DFT results

Calculations on Cs$_2$CrVCl$_6$ in P4$_2$/mcm with r2SCAN+U yield a net magnetic moment μ of 0.1 μB/atom.
Calculations on RbCuS in P6$_3$/mmc with PBE yield a net magnetic moment μ of 0.0 μB/atom.
With r2SCAN+rVV10, we obtain for Zr$_3$Pt$_3$Sb$_4$ in I-43d a net magnetic moment μ of 0.0 μB/atom.
Calculations on K2PtBr6 in P21/c with r2SCAN+D3 yield a net magnetic moment μ of 0.0 μB/atom.
Calculations on Ni2In-type MnCoSi in P63/mmc with r2SCAN+rVV10 yield a net magnetic moment μ of 0.0 μB/atom.
Calculations on La$_2$MnGaO$_6$ in P2$_1$/c with r2SCAN+U yield a net magnetic moment μ of 0.4 μB/atom.
Calculations on Be(BF$_4$)$_2$ in P-4 with r2SCAN yield a net magnetic moment μ of 0.0 μB/atom.
Calculations on Mg$_2$Cd$_3$Pb$_4$ in Cmme with r2SCAN yield a net magnetic moment μ of 0.0 μB/atom.
Calculations on LuO(OH) in Pmn2$_1$ with r2SCAN yield a net magnetic moment μ of 0.0 μB/atom.
Calculations on NaPd$_2$O$_4$ in Pm with PBEsol yield a net magnetic moment μ of 0.0 μB/atom.
Calculations on Cs$_3$Cr$_2$Cl$_9$ in R3m with r2SCAN yield a net magnetic moment μ of 0.0 μB/atom.
With PBE, we obtain for Na$_2$ZnSi in Cmcm a net magnetic moment μ of 0.0 μB/atom.